Calculated properties

Ho3Cu3AlSi2 (P-62m) by r2SCAN meta-GGA → mass density 7.88 g cm⁻³, E_hull (compound itself excluded from the hull) 66 meV atom⁻¹, density of states at the Fermi energy 0.36 per eV per atom
orthorhombic Hf3N4Sc (#65) by r2SCAN meta-GGA → mass density 11.48 g cm⁻³, E_hull (compound itself excluded from the hull) 8 meV atom⁻¹, energy of cohesion 7.29 eV atom⁻¹, density of states at the Fermi energy 0.27 per eV per atom
trigonal N3Sc2Zr (#164) by r2SCAN meta-GGA → mass density 5.33 g cm⁻³, E_hull (compound itself excluded from the hull) 11 meV atom⁻¹, energy of cohesion 6.82 eV atom⁻¹, density of states at the Fermi energy 0.16 per eV per atom
monoclinic CuO3Y (#5) by r2SCAN+U → mass density 5.36 g cm⁻³, E_hull (compound itself excluded from the hull) 113 meV atom⁻¹, density of states at the Fermi energy 0.06 per eV per atom
MgZnAlO2(BO3) (Pbam) by r2SCAN meta-GGA → mass density 4.23 g cm⁻³, E_hull (compound itself excluded from the hull) 42 meV atom⁻¹, energy of cohesion 5.71 eV atom⁻¹
Ti19S20 (Cm) by r2SCAN meta-GGA → mass density 4.33 g cm⁻³, E_hull (compound itself excluded from the hull) 30 meV atom⁻¹, energy of cohesion 5.42 eV atom⁻¹, density of states at the Fermi energy 0.22 per eV per atom
monoclinic BaFSbTe2 (#11) by vdW-DF3-opt2 → mass density 5.73 g cm⁻³
rhombohedral InMg2O6Sb (#146) by r2SCAN meta-GGA → mass density 5.65 g cm⁻³, E_hull (compound itself excluded from the hull) -3 meV atom⁻¹, energy of cohesion 4.79 eV atom⁻¹ [expt.: InMg2O6Sb (rhombohedral Mg3TeO6 type, R-3): density 5.43 g/cm³ (X-ray density)]
tetragonal NbO4Ru (#109) by r2SCAN meta-GGA → mass density 6.39 g cm⁻³, E_hull (compound itself excluded from the hull) 18 meV atom⁻¹, energy of cohesion 6.13 eV atom⁻¹, density of states at the Fermi energy 0.11 per eV per atom
orthorhombic HfS5Y2 (#62) by r2SCAN meta-GGA → mass density 5.29 g cm⁻³, E_hull (compound itself excluded from the hull) 12 meV atom⁻¹, energy of cohesion 5.84 eV atom⁻¹
trigonal PdTe3 (#164) by r2SCAN+rVV10 → mass density 7.77 g cm⁻³, E_hull (compound itself excluded from the hull) 28 meV atom⁻¹, energy of cohesion 3.22 eV atom⁻¹, density of states at the Fermi energy 0.37 per eV per atom
tetragonal As4Ge2PtSn (#121) by HSE06+D3 → mass density 6.71 g cm⁻³, E_hull (compound itself excluded from the hull) 301 meV atom⁻¹